Computed values

r2SCAN+rVV10 run on few-layer WS2 (N = 4, stacking order AbA BcB AbA BcB), stacking read from the bottom up, capitals denote anions, electrostatically doped in a symmetric double-gate geometry, carrier temperature 300 K, ions clamped (remark: not checked against measurements) finished: share of the carriers on layer 1 from the bottom with 0.3×10¹³ electrons per cm² = 0.23, share of the carriers on layer 2 from the bottom with 0.3×10¹³ electrons per cm² = 0.24, share of the carriers on layer 3 from the bottom with 0.3×10¹³ electrons per cm² = 0.39, share of the carriers on layer 4 from the bottom with 0.3×10¹³ electrons per cm² = 0.13, share of the carriers on layer 1 from the bottom with 1×10¹³ electrons per cm² = 0.28, share of the carriers on layer 2 from the bottom with 1×10¹³ electrons per cm² = 0.21